BaAlGeH (P3m1) by r2SCAN+rVV10 with independent particles and HSE06's gap, at long wavelengths => Δn(ω→0) in the IPA 0.351, independent-particle refractive index in the long-wavelength limit 3.46
As8O11 (P1) by r2SCAN with independent particles and G0W0's gap, at long wavelengths => Δn(ω→0) in the IPA 0.087, independent-particle refractive index in the long-wavelength limit 1.90
Cs3Sb2Br9 (cesium antimony bromide) (P-3m1) by r2SCAN+rVV10 with independent particles and HSE06's gap, at long wavelengths => Δn(ω→0) in the IPA 0.008, independent-particle refractive index in the long-wavelength limit 2.18
zinc-blende gallium phosphide (F-43m) by r2SCAN with independent particles and r2SCAN's gap, at long wavelengths => Δn(ω→0) in the IPA 0.000, independent-particle refractive index in the long-wavelength limit 3.09 [measured: refractive index 3.45 (zincblende, 298 K)]
ordered Hf0.5Zr0.5OSe (R3m) by r2SCAN with independent particles and HSE06's gap, at long wavelengths => Δn(ω→0) in the IPA 0.184, independent-particle refractive index in the long-wavelength limit 2.61
ordered Mg0.5Cd0.5SnP2 (I-42m) by r2SCAN with independent particles and r2SCAN's gap, at long wavelengths => Δn(ω→0) in the IPA 0.025, independent-particle refractive index in the long-wavelength limit 3.15
MgZrBr4Cl2 (C2) by r2SCAN+rVV10 with independent particles and G0W0's gap, at long wavelengths => Δn(ω→0) in the IPA 0.053, independent-particle refractive index in the long-wavelength limit 1.84
Sr3(BO3)2 (strontium orthoborate) (R-3c) by r2SCAN+rVV10 with independent particles and HSE06's gap, at long wavelengths => Δn(ω→0) in the IPA 0.084, independent-particle refractive index in the long-wavelength limit 1.70